Calculated properties

| crystal | space group | case | theory | remark | result |
|---|---|---|---|---|---|
| ordered Ba2.5Ca0.5Mg2 | P4/mmm | (101) surface plane, film 4.2 angstroms in thickness | LDA | doubtful: it includes the strain energy of another functional's geometry | specific surface energy 0.75 J/m2 |
| Nb2CN | Cmc21 | arsenic-on-nitrogen substitution, site fraction 1/8 | GGA-PBEsol | - | energy of substitution 3.97 eV |
| LaPtGeSi | P21/m | - | HISS | - | D(E) averaged from about 0.4 eV below to about 0.4 eV above EF 0.283 states/eV per atom |
| Sr2TeBr2 | P-3m1 | sulfur-on-bromine substitution, site fraction 1/12 | rev-vdW-DF2 | doubtful: the moment doesn't fit the electron count, so bands are partly filled on this k-mesh | net spin magnetisation per cell 0.503 Bohr magnetons; max. atomic spin moment ms 0.057 Bohr magnetons |
| Sc5ZrP6 | C2/m | neutral phosphorus vacancy (site 2 of 2), 36 atoms/cell | GGA-PBEsol | - | D(E) averaged from about 0.4 eV below to about 0.4 eV above EF 0.287 states/eV per atom |
| Pd9CuBi2 | P4/mmm | lead-on-bismuth substitution, site fraction 1/4 | r²SCAN | - | lattice parameter along the a axis 4.043 angstrom; lattice constant c 11.85 angstrom; mean distance between the dopant and its 12 nearest neighbours 2.872 angstrom; relative change in mean atomic volume -0.339 % |
| C3N2H4I | C2/m | 2D sheet, number of layers: 2 | HSE06+D3 | - | ionization potential 6.18 eV |
| RhPtCu2 | R3m | (11-20) surface plane, film 8.0 angstroms in thickness | HSE12 | doubtful | D(E) averaged from about 0.2 eV below to about 0.2 eV above EF 0.431 states/eV per atom |
| TaNbNi | Fmmm | - | GGA-PBEsol | - | volume 15.2 A^3/atom |
| Fe4Co5Ni7 | P2/m | - | r²SCAN | - | lattice parameter along the a axis 5.039 angstrom; unit-cell parameter b 4.987 angstrom; lattice constant c 6.944 angstrom |
| Li2UBr6 | C2/m | - | PBEsol+SOC | - | max. atomic spin moment ms 1.624 Bohr magnetons; magnitude of the largest atomic orbital magnetic moment 3.291 Bohr magnetons |
| Pt12Co2Ni | I4/m | - | r²SCAN | - | volume 14.7 A^3/atom |